DFT results

| formula | space group | system | functional | result |
|---|---|---|---|---|
| Sn2Si4C3Ge3 | P3m1 | under biaxial strain of +3.6% in the (0001) plane, other dimensions fixed | rev-vdW-DF2 | density of states within about 0.4 eV of the Fermi level 0.168 states/eV per atom |
| VNbN2 | P-6m2 | +2% biaxial strain in the (11-20) plane | PET-OMat-S (machine-learned potential) | volume 10.1 Å³/atom |